Computed values

Formula	Case	Functional	Remark	¹⁷O quadrupole coupling C_Q (eQV_zz/h) [MHz]
amorphous InGaZnO4	O atom (bonded to 1 In, 1 Ga and 2 Zn; 3.70 Å from the defect) at interstitial H (charge -1; as H on metal; nearest metals Zn at 1.7 Å, In at 1.9 Å, Zn at 2.4 Å, In at 3.1 Å and Ga at 3.5 Å)	LAK on r²SCAN geometries	such values missed their lab check; a learned potential made the glass; usually not the lowest form at this charge	-1.25